Calculated properties

According to r2SCAN, an O atom (neighbours Ga at 1.85 Å (which has 4 O), Ga at 1.85 Å (3 O), In at 2.25 Å (6 O), In at 2.47 Å (6 O); 2.79 Å from the defect) at an O vacancy holding two H (charge 0; as two H on metals; the missing O was bonded to 2 Ga and 1 Zn; nearest metals Ga at 1.9 Å, Zn at 2.1 Å, Ga at 2.2 Å, In at 3.4 Å and Ga at 3.7 Å) in InGaZnO4 in a low-density amorphous state at 5.24 g/cm³ (remark: not checked against measurements; a learned potential made the glass; with the core hole its sign may differ) has an O 1s binding energy shift in the initial-state approximation, relative to the O mean in the pristine film of -0.07 eV and an initial-state ΔBE(O 1s) vs. the same atom without the defect of -0.27 eV.